Computed values

formula, symmetry, case, method, E_vac − E_CBM [eV]
BeTl2GeTe4, I-42m, "(001) surface, 16.4 Å film", DFT (PBEsol), 4.65